crystal  space group  case  expt.  theory  remark  result
cobalt aluminum oxide spinel  -  -  formation enthalpy = -1947 kJ/mol (298 K)  r2SCANh  -  formation energy from the elements -2.84 eV per atom
Sc6SiSe5  C2/m, no. 12  -  -  r2SCAN  -  net magnetization 0.00 μ_B/atom
PbSnO3  R-3  -  -  r2SCAN  -  incompressibility 33 GPa
Ru3IrTe8  Pnma, no. 62  -  -  r2SCAN  -  atomic volume 23.4 Å³ per atom
Ac2AlVO6  Fm-3m  -  -  HSE06  -  formation energy from the elements -3.32 eV per atom
Hf4Ta2InPbB8  P3m1, no. 156  -  -  r2SCAN  -  atomic volume 12.9 Å³ per atom
Zn3V2O8  P4332  -  -  r2SCAN  -  formation energy from the elements -2.14 eV per atom
CuAlSi2As4  I-4, no. 82  -  -  HSE06  -  formation energy from the elements -0.25 eV per atom
CdAl4O7  C2/c  -  -  r2SCAN  -  formation energy from the elements -2.95 eV per atom
lead aluminate  Cmcm, no. 63  -  -  r2SCAN  -  incompressibility 95 GPa
K2ReO3  Immm, no. 71  -  -  r2SCAN+rVV10  -  density 4.97 g/cm^3; decomposition energy ΔEd (compound minus competing phases) 128 meV/atom; cohesive energy Ec 4.76 eV per atom
Sc2In2S  R-3m, no. 166  -  -  r2SCAN  -  incompressibility 68 GPa
Ca3CdO4  C2/m, no. 12  -  -  HSE06  -  formation energy from the elements -2.52 eV per atom
VRu3Ir2 (010)  Cmcm, no. 63  -  -  r2SCAN  -  work function 4.93 eV
Sr2AlCrO5 (211)  Ima2, no. 46  -  -  r2SCAN  -  E_surf 1.47 J m-2
melilite-type Ba2ZnGe2OS6 (211)  -  -  -  r2SCAN  -  E_surf 0.51 J m-2
Na2Sc2SnS6  C2/m, no. 12  -  -  r2SCAN  -  rigidity modulus 28 GPa; Young's modulus 69 GPa
FeTiTe  F-43m, no. 216  -  -  HSE06  -  calculated direct band gap 2.63 eV; calculated electronic band gap Eg with SOC included 2.01 eV
Ag7In24GeBAs16Se15  Cm, no. 8  -  -  HSEsol  -  density 5.71 g/cm^3; decomposition energy ΔEd (compound minus competing phases) 59 meV/atom
ScGa3O6  P21/m  -  -  r2SCAN  -  net magnetization 0.00 μ_B/atom
Si2AsPCl2  P21, no. 4  S incorporated on the Cl sublattice  -  the study of a defect (r2SCAN+rVV10, along one configuration coordinate)  relaxed again to a c axis 10% shorter than its try's  full width at half height of the defect luminescence band at room temperature 0.31 eV; Huang-Rhys factor of the defect 5.4
Tl3LaO3  C2/m, no. 12  -  -  r2SCAN+rVV10  -  net magnetization 0.00 μ_B/atom
Na2BaTh2N4  R-3m, no. 166  -  -  r2SCAN+rVV10  -  atomic volume 17.5 Å³ per atom
ScTi3Ni3Pt9  P4/mmm  -  -  r2SCAN  -  formation energy from the elements -0.89 eV per atom
ErPt5Ga2 (116)  I4/mmm, no. 139  -  -  r2SCAN  -  work function 4.74 eV
trechmannite (AgAsS2)  -  -  -  r2SCAN  -  formation energy from the elements -0.18 eV per atom
Sc8Hf2N9  P-1, no. 2  -  -  r2SCAN  -  net magnetization 0.00 μ_B/atom
BaCuSi  P213, no. 198  -  -  PBEsol  -  rigidity modulus 25 GPa; Young's modulus 65 GPa
MgBe4Ga2Si2N8  P2/c, no. 13  -  -  HSE06  -  calculated direct band gap 4.07 eV
Ca3TaF11  P-1, no. 2  element: F, temperature: 800, vacancies: 4  -  PET-MAD corrected by r2SCAN+rVV10, by classical dynamics  -  log10 of the F tracer diffusion coefficient (or its upper bound) at 800 K with 4% F vacancies, from MD with a DFT-corrected potential -6.64 cm²/s; log₁₀ σ_F (ionic, 800 K, 4% of F sites vacant, MD with DFT-corrected potential, value or upper limit) -2.03 S/cm; F diffusion activation energy Ea (4% of F sites vacant, MD with a DFT-corrected MLIP) 0.21 eV
RbAg2AsS4  I-42m  -  -  r2SCAN  -  density 4.28 g/cm^3; decomposition energy ΔEd (compound minus competing phases) -8 meV/atom; cohesive energy Ec 3.10 eV per atom
Ir3GaAs2  Pnma, no. 62  -  -  r2SCAN  -  density 14.01 g/cm^3; decomposition energy ΔEd (compound minus competing phases) 90 meV/atom; cohesive energy Ec 5.33 eV per atom; density of states at the Fermi level 0.30 per eV per atom